Relaxed structures from a DFT study of the reaction Mo(CH2CHCH2)Cp(CO)2* → Mo(CH2CHCH2)(CO)2* + (Cp)* on Mo(321) precovered with 1.8 CH2CHCH2 per nm²

They can include metastable forms and reference structures, such as a clean host or a free molecule. Learned potentials proposed many of the starting structures, and made any amorphous part.

A slab (C9H15Mo99), relaxed in rev-vdW-DF2 with the first 45 atoms held:
123
Lattice="13.6343 0 0 -5.9991 12.2436 0 0 0 25" pbc="T T F"
Mo 0 0 6
Mo 2.363 1.36 6
Mo 4.727 2.721 6
Mo 7.09 4.081 6
Mo 9.453 5.442 6
Mo -1.818 6.802 6
Mo 0.545 8.162 6
Mo 2.909 9.523 6
Mo 5.272 10.883 6
Mo 9.271 0.291 6.841
Mo 11.635 1.652 6.841
Mo 0.364 3.012 6.841
Mo 2.727 4.373 6.841
Mo 5.09 5.733 6.841
Mo 7.453 7.093 6.841
Mo -3.818 8.454 6.841
Mo -1.454 9.814 6.841
Mo 0.909 11.175 6.841
Mo 4.908 0.583 7.683
Mo 7.272 1.943 7.683
Mo 9.635 3.304 7.683
Mo -1.636 4.664 7.683
Mo 0.727 6.025 7.683
Mo 3.09 7.385 7.683
Mo 5.454 8.745 7.683
Mo 7.817 10.106 7.683
Mo -3.454 11.466 7.683
Mo 0.545 0.875 8.525
Mo 2.909 2.235 8.525
Mo 5.272 3.595 8.525
Mo 7.635 4.956 8.525
Mo 9.998 6.316 8.525
Mo -1.272 7.677 8.525
Mo 1.091 9.037 8.525
Mo 3.454 10.397 8.525
Mo 5.817 11.758 8.525
Mo 9.817 1.166 9.366
Mo 12.18 2.526 9.366
Mo 0.909 3.887 9.366
Mo 3.272 5.247 9.366
Mo 5.636 6.608 9.366
Mo 7.999 7.968 9.366
Mo -3.272 9.328 9.366
Mo -0.909 10.689 9.366
Mo 1.454 12.049 9.366
Mo 3.088 0.119 10.219
Mo 5.445 1.475 10.221
Mo 7.817 2.84 10.218
Mo 10.174 4.194 10.226
Mo -1.085 5.553 10.22
Mo 1.279 6.909 10.224
Mo 3.64 8.28 10.213
Mo 6 9.643 10.216
Mo -5.27 11.002 10.22
Mo 3.465 3.137 11.031
Mo 12.389 0.429 11.066
Mo 1.115 1.783 11.073
Mo 5.84 4.503 11.087
Mo 8.2 5.854 11.084
Mo -3.062 7.215 11.067
Mo -0.695 8.57 11.068
Mo 1.667 9.939 11.07
Mo 4.031 11.314 11.063
Mo 7.977 0.695 11.853
Mo 10.339 2.058 11.906
Mo -0.937 3.412 11.873
Mo 1.444 4.761 11.906
Mo 3.823 6.152 11.909
Mo 6.212 7.52 11.905
Mo 8.569 8.869 11.9
Mo -2.71 10.23 11.903
Mo -0.372 11.564 11.863
Mo 6.011 2.3 12.728
Mo 3.635 0.982 12.761
Mo 8.372 3.654 12.824
Mo 10.755 5.029 12.781
Mo -0.497 6.384 12.793
Mo 1.842 7.773 12.787
Mo 4.206 9.174 12.763
Mo 6.566 10.514 12.77
Mo -4.72 11.859 12.77
Mo 2.149 10.805 13.446
Mo 4.502 12.181 13.44
Mo 12.871 1.313 13.469
Mo 1.589 2.628 13.456
Mo 3.96 4.03 13.53
Mo 8.698 6.666 13.488
Mo -2.578 8.025 13.465
Mo -0.221 9.392 13.46
Mo 6.35 5.315 13.554
Mo 6.185 0.157 14.245
Mo 4.406 7.081 14.226
Mo 6.76 8.348 14.24
Mo -4.524 9.672 14.222
Mo -2.167 11.047 14.223
Mo 8.532 1.597 14.364
Mo 10.945 2.892 14.355
Mo -0.342 4.342 14.385
Mo 2.073 5.625 14.403
C 5.167 4.153 15.409
H 5.477 3.146 15.7
H 5.998 4.883 15.66
C 3.849 4.563 15.913
H -1.498 6.393 15.969
C 3.545 5.984 16.11
C 7.187 0.996 16.24
C -1.75 4.229 16.242
C -0.982 5.449 16.165
H 4.503 6.604 16.222
H 10.795 4.418 16.275
C 0.461 5.429 16.265
H 0.888 6.448 16.314
C 9.603 1.706 16.422
H 6.159 1.322 16.479
C 8.198 1.991 16.516
H 3.3 3.824 16.507
H 9.939 0.68 16.609
H 1.394 12.215 16.596
H 7.88 3.02 16.708
H 10.275 2.447 16.859
H -1.408 3.47 16.96
H 0.908 4.732 16.99
H 2.933 6.25 16.979
